DFT results

Bi2S3 (space group R-3c)
functional: HSE06
lattice constant a: 7.227 Å
lattice constant c: 18.53 Å
density: 6.112 g/cm³
mean distance to the nearest neighbour: 2.744 Å
shortest distance between two atoms: 2.744 Å
observed: Bi2S3 (bismuthinite, Pnma): density 6.78 g/cm³ (natural mineral)

Ga7PSb6 (space group P1)
functional: r2SCAN
lattice constant a: 4.276 Å
lattice constant b: 9.522 Å
lattice constant c: 10.44 Å

NbTe5 (space group Cmcm)
functional: r2SCAN+D3(BJ)
lattice constant a: 3.806 Å
lattice constant b: 14.43 Å
lattice constant c: 13.89 Å

ordered W0.8Mo0.2S1.2Te0.8, Cl incorporated on the S sublattice (site 2 of 6) in a sheet, substituted fraction x = 1/18
functional: r2SCAN
lattice constant a: 3.330 Å
lattice constant b: 28.78 Å
height between the outermost atoms: 4.021 Å
mean distance from the doped site to its 3 nearest neighbours: 2.521 Å
change in area per atom: 0.700 %